DFT results

compound  system  functional  remark  d_O-Si (new bond, product state) [angstrom]  d_C-N (new bond, product state) [angstrom]
amorphous Si3N4 with 4.3 F and 4.3 NH per nm²  reaction Ru(dmbd)(CO)3 → RuC9H10O3* (in which the surface's Si-N bond parts; Ru(dmbd)(CO)3 = tricarbonyl(2,3-dimethylbutadiene)ruthenium), 1.16 nm² cell  r²SCAN+rVV10  its edge-sharing tetrahedra may be unusually reactive; one patch of a glass that a learned potential made; the slab has a lower form  1.65  1.36